First-principles data

Task: estimate the r2SCAN shifted to the HSE06 gap result for triclinic Ag2Mo2O7.
Answer: lowest photon energy with direct absorption coefficient α_dir ≥ 1 μm⁻¹ 3.19 eV, calculated E_onset − E_g 0.10 eV, lowest photon energy with direct absorption coefficient α_dir ≥ 10 μm⁻¹ 3.43 eV, direct absorption coefficient at 589 nm 0.00 per μm and ideal solar cell efficiency for a 0.5 μm thick absorber with direct absorption only 2.8 %

Task: estimate the r2SCAN+rVV10 shifted to the HSE06 gap result for C2H12F6N2O6P2U2 (P-1, no. 2).
Answer: lowest photon energy with direct absorption coefficient α_dir ≥ 1 μm⁻¹ 3.44 eV, calculated E_onset − E_g 0.06 eV, lowest photon energy with direct absorption coefficient α_dir ≥ 10 μm⁻¹ 6.65 eV, direct absorption coefficient at 589 nm 0.00 per μm and ideal solar cell efficiency for a 0.5 μm thick absorber with direct absorption only 1.2 %

Task: estimate the r2SCAN+rVV10 shifted to the HSE06 gap result for Tl2CmP2S7 (C2/m).
Answer: lowest photon energy with direct absorption coefficient α_dir ≥ 1 μm⁻¹ 3.48 eV, calculated E_onset − E_g 0.44 eV, lowest photon energy with direct absorption coefficient α_dir ≥ 10 μm⁻¹ 3.92 eV, direct absorption coefficient at 589 nm 0.00 per μm and ideal solar cell efficiency for a 0.5 μm thick absorber with direct absorption only 1.9 %

Q: What does r2SCAN shifted to the HSE06 gap give for Rb2CeU3O12 (R-3m, no. 166)?
A: The lowest photon energy with direct absorption coefficient α_dir ≥ 1 μm⁻¹ is 3.87 eV, the calculated E_onset − E_g is 0.31 eV, the lowest photon energy with direct absorption coefficient α_dir ≥ 10 μm⁻¹ is 4.03 eV, the direct absorption coefficient at 589 nm is 0.00 per μm and the ideal solar cell efficiency for a 0.5 μm thick absorber with direct absorption only is 0.1 %.

Q: What does r2SCAN shifted to the HSE06 gap give for CsNO2 (P3121, no. 152)?
A: The lowest photon energy with direct absorption coefficient α_dir ≥ 1 μm⁻¹ is 4.46 eV, the calculated E_onset − E_g is 0.16 eV, the lowest photon energy with direct absorption coefficient α_dir ≥ 10 μm⁻¹ is 6.46 eV, the direct absorption coefficient at 589 nm is 0.00 per μm and the ideal solar cell efficiency for a 0.5 μm thick absorber with direct absorption only is 0.0 %.

Task: estimate the r2SCAN+rVV10 shifted to the HSE06 gap result for SrPbBr4 (C2/m, no. 12).
Answer: lowest photon energy with direct absorption coefficient α_dir ≥ 1 μm⁻¹ 4.09 eV, calculated E_onset − E_g 0.17 eV, lowest photon energy with direct absorption coefficient α_dir ≥ 10 μm⁻¹ 4.80 eV, direct absorption coefficient at 589 nm 0.00 per μm and ideal solar cell efficiency for a 0.5 μm thick absorber with direct absorption only 0.0 %

Q: What does r2SCAN shifted to the HSE06 gap give for EuAlTeO6 (P312, no. 149)?
A: The lowest photon energy with direct absorption coefficient α_dir ≥ 1 μm⁻¹ is 3.37 eV, the calculated E_onset − E_g is 0.01 eV, the lowest photon energy with direct absorption coefficient α_dir ≥ 10 μm⁻¹ is 3.44 eV, the direct absorption coefficient at 589 nm is 0.00 per μm and the ideal solar cell efficiency for a 0.5 μm thick absorber with direct absorption only is 1.8 %.

Task: estimate the r2SCAN+rVV10 shifted to the HSE06 gap result for C5H12ClN (P21/c).
Answer: lowest photon energy with direct absorption coefficient α_dir ≥ 1 μm⁻¹ 4.82 eV, calculated E_onset − E_g 0.01 eV, lowest photon energy with direct absorption coefficient α_dir ≥ 10 μm⁻¹ 4.86 eV, direct absorption coefficient at 589 nm 0.00 per μm and ideal solar cell efficiency for a 0.5 μm thick absorber with direct absorption only 0.0 %

Q: What does r2SCAN shifted to the HSE06 gap give for Sr3PtGa10O20 (C2/m)?
A: The lowest photon energy with direct absorption coefficient α_dir ≥ 1 μm⁻¹ is 4.72 eV, the calculated E_onset − E_g is 0.94 eV, the lowest photon energy with direct absorption coefficient α_dir ≥ 10 μm⁻¹ is 5.63 eV, the direct absorption coefficient at 589 nm is 0.00 per μm and the ideal solar cell efficiency for a 0.5 μm thick absorber with direct absorption only is 0.0 %.

Task: estimate the r2SCAN shifted to the HSE06 gap result for K2GeO3 (Cmc21, no. 36).
Answer: lowest photon energy with direct absorption coefficient α_dir ≥ 1 μm⁻¹ 5.33 eV, calculated E_onset − E_g 0.41 eV, lowest photon energy with direct absorption coefficient α_dir ≥ 10 μm⁻¹ 6.04 eV, direct absorption coefficient at 589 nm 0.00 per μm and ideal solar cell efficiency for a 0.5 μm thick absorber with direct absorption only 0.0 %

Task: estimate the r2SCAN shifted to the HSE06 gap result for Y(HSO4)3·H2O (P-1, no. 2).
Answer: lowest photon energy with direct absorption coefficient α_dir ≥ 1 μm⁻¹ 7.91 eV, calculated E_onset − E_g 0.16 eV, lowest photon energy with direct absorption coefficient α_dir ≥ 10 μm⁻¹ 8.35 eV, direct absorption coefficient at 589 nm 0.00 per μm and ideal solar cell efficiency for a 0.5 μm thick absorber with direct absorption only 0.0 %

Task: estimate the r2SCAN shifted to the HSE06 gap + spin-orbit coupling result for Ra2TeF2 (I4/mmm, no. 139).
Answer: lowest photon energy with direct absorption coefficient α_dir ≥ 1 μm⁻¹ 3.31 eV, calculated E_onset − E_g 0.22 eV, lowest photon energy with direct absorption coefficient α_dir ≥ 10 μm⁻¹ 3.92 eV, direct absorption coefficient at 589 nm 0.00 per μm and ideal solar cell efficiency for a 0.5 μm thick absorber with direct absorption only 2.4 %

Q: What does r2SCAN shifted to the HSE06 gap give for alpha-Cu3V2O8 (P-1, no. 2)?
A: The lowest photon energy with direct absorption coefficient α_dir ≥ 1 μm⁻¹ is 3.33 eV, the calculated E_onset − E_g is 0.01 eV, the lowest photon energy with direct absorption coefficient α_dir ≥ 10 μm⁻¹ is 3.48 eV, the direct absorption coefficient at 589 nm is 0.00 per μm and the ideal solar cell efficiency for a 0.5 μm thick absorber with direct absorption only is 2.1 %.

Task: estimate the r2SCAN shifted to the HSE06 gap result for beta-Sn2P2O7.
Answer: lowest photon energy with direct absorption coefficient α_dir ≥ 1 μm⁻¹ 4.38 eV, calculated E_onset − E_g 0.32 eV, lowest photon energy with direct absorption coefficient α_dir ≥ 10 μm⁻¹ 4.72 eV, direct absorption coefficient at 589 nm 0.00 per μm and ideal solar cell efficiency for a 0.5 μm thick absorber with direct absorption only 0.0 %

Task: estimate the r2SCAN shifted to the HSE06 gap result for Ba3WO5Cl2 (Cmcm, no. 63).
Answer: lowest photon energy with direct absorption coefficient α_dir ≥ 1 μm⁻¹ 5.65 eV, calculated E_onset − E_g 0.51 eV, lowest photon energy with direct absorption coefficient α_dir ≥ 10 μm⁻¹ 5.75 eV, direct absorption coefficient at 589 nm 0.00 per μm and ideal solar cell efficiency for a 0.5 μm thick absorber with direct absorption only 0.0 %

Q: What does r2SCAN shifted to the HSE06 gap give for K2MgH2F2 (I4/mmm)?
A: The lowest photon energy with direct absorption coefficient α_dir ≥ 1 μm⁻¹ is 6.71 eV, the calculated E_onset − E_g is 2.07 eV, the lowest photon energy with direct absorption coefficient α_dir ≥ 10 μm⁻¹ is 7.08 eV, the direct absorption coefficient at 589 nm is 0.00 per μm and the ideal solar cell efficiency for a 0.5 μm thick absorber with direct absorption only is 0.0 %.

Task: estimate the r2SCAN shifted to the HSE06 gap result for Ca2GeSiN4 (I-4, no. 82).
Answer: lowest photon energy with direct absorption coefficient α_dir ≥ 1 μm⁻¹ 5.09 eV, calculated E_onset − E_g 0.08 eV, lowest photon energy with direct absorption coefficient α_dir ≥ 10 μm⁻¹ 5.44 eV, direct absorption coefficient at 589 nm 0.00 per μm and ideal solar cell efficiency for a 0.5 μm thick absorber with direct absorption only 0.0 %

Q: What does r2SCAN shifted to the HSE06 gap give for benitoite-type TlGe3TaO9?
A: The lowest photon energy with direct absorption coefficient α_dir ≥ 1 μm⁻¹ is 5.55 eV, the calculated E_onset − E_g is 0.21 eV, the lowest photon energy with direct absorption coefficient α_dir ≥ 10 μm⁻¹ is 5.72 eV, the direct absorption coefficient at 589 nm is 0.00 per μm and the ideal solar cell efficiency for a 0.5 μm thick absorber with direct absorption only is 0.0 %.

Q: What does r2SCAN shifted to the HSE06 gap give for beta-RbNdMo2O8 (remark: 4f levels left out)?
A: The lowest photon energy with direct absorption coefficient α_dir ≥ 1 μm⁻¹ is 5.38 eV, the calculated E_onset − E_g is 0.25 eV, the lowest photon energy with direct absorption coefficient α_dir ≥ 10 μm⁻¹ is 5.56 eV, the direct absorption coefficient at 589 nm is 0.00 per μm and the ideal solar cell efficiency for a 0.5 μm thick absorber with direct absorption only is 0.0 %.

Q: What does r2SCAN shifted to the HSE06 gap give for scheelite-type HfSiO4?
A: The lowest photon energy with direct absorption coefficient α_dir ≥ 1 μm⁻¹ is 6.89 eV, the calculated E_onset − E_g is 0.16 eV, the lowest photon energy with direct absorption coefficient α_dir ≥ 10 μm⁻¹ is 6.93 eV, the direct absorption coefficient at 589 nm is 0.00 per μm and the ideal solar cell efficiency for a 0.5 μm thick absorber with direct absorption only is 0.0 %.

Q: What does r2SCAN+U shifted to the HSE06 gap give for CsBa2Fe2F11 (I4/mmm)?
A: The lowest photon energy with direct absorption coefficient α_dir ≥ 1 μm⁻¹ is 5.23 eV, the calculated E_onset − E_g is 0.08 eV, the lowest photon energy with direct absorption coefficient α_dir ≥ 10 μm⁻¹ is 6.27 eV, the direct absorption coefficient at 589 nm is 0.00 per μm and the ideal solar cell efficiency for a 0.5 μm thick absorber with direct absorption only is 0.0 %.

Task: estimate the r2SCAN shifted to the HSE06 gap result for Bi2MgHfO6 (R3).
Answer: lowest photon energy with direct absorption coefficient α_dir ≥ 1 μm⁻¹ 4.34 eV, calculated E_onset − E_g 0.07 eV, lowest photon energy with direct absorption coefficient α_dir ≥ 10 μm⁻¹ 4.44 eV, direct absorption coefficient at 589 nm 0.00 per μm and ideal solar cell efficiency for a 0.5 μm thick absorber with direct absorption only 0.0 %

Task: estimate the r2SCAN+rVV10 shifted to the HSE06 gap result for C11H10O3N2S (Cm, no. 8).
Answer: lowest photon energy with direct absorption coefficient α_dir ≥ 1 μm⁻¹ 5.21 eV, calculated E_onset − E_g 0.05 eV, lowest photon energy with direct absorption coefficient α_dir ≥ 10 μm⁻¹ 5.22 eV, direct absorption coefficient at 589 nm 0.00 per μm and ideal solar cell efficiency for a 0.5 μm thick absorber with direct absorption only 0.0 %

Task: estimate the r2SCAN+rVV10 shifted to the HSE06 gap result for Rb2KNaI4 (P2/m).
Answer: lowest photon energy with direct absorption coefficient α_dir ≥ 1 μm⁻¹ 4.79 eV, calculated E_onset − E_g 0.02 eV, lowest photon energy with direct absorption coefficient α_dir ≥ 10 μm⁻¹ 5.65 eV, direct absorption coefficient at 589 nm 0.00 per μm and ideal solar cell efficiency for a 0.5 μm thick absorber with direct absorption only 0.0 %